With optB86b-vdW, we obtain for trigonal K2TiN2 (space group P-3m1) (+1.2% biaxial strain in the (0001) plane) a theoretical band gap of 0.0 eV. With HSE06, we obtain for orthorhombic Ta3Co5 (space group Cmmm) (at 4 GPa) a theoretical band gap of 0.0 eV. Calculations on monoclinic C10H8BrN3O2 (space group P2_1/m) with evGW@r2SCAN yield a theoretical band gap of 5.7 eV. With WC, we obtain for hexagonal Ti2Sn (space group P6_3/mmc) a theoretical band gap of 0.0 eV. Calculations on orthorhombic barium disilicide (+1.2% biaxial strain in the (100) plane) with evGW@r2SCAN yield a theoretical band gap of 1.5 eV. In experiments on unstrained BaSi2 (Pnma), the band gap is 1.3 eV. Calculations on monoclinic In3Al2Sb3As2 (space group Cm) (+2% biaxial strain in the (001) plane, other dimensions held) with optB88-vdW yield a theoretical band gap of 0.0 eV. Calculations on CrFePt6 (space group P4/mmm) (-0.8% biaxial strain in the (110) plane) with v2-sregTM yield a theoretical band gap of 0.0 eV. With r2SCAN+rVV10, we obtain for post-aragonite calcium carbonate (space group Pmmn) a theoretical band gap of 4.9 eV. Calculations on Be2GeSiAs4 (space group I-4) with r2SCAN yield a theoretical band gap of 0.9 eV. Calculations on YClAt2 (space group R3m) with PBEsol yield a theoretical band gap of 1.8 eV. Calculations on tetragonal ZrTaAu8 (space group P4/m) with HSE06 yield a theoretical band gap of 0.0 eV. With HSE06, we obtain for MnNi5Ga6 (space group Immm) (-1% biaxial strain in the (001) plane) (remark: not the ground state; doubtful: it relaxed to a cell whose proportions differ from the given one's by over 8%) a theoretical band gap of 0.0 eV.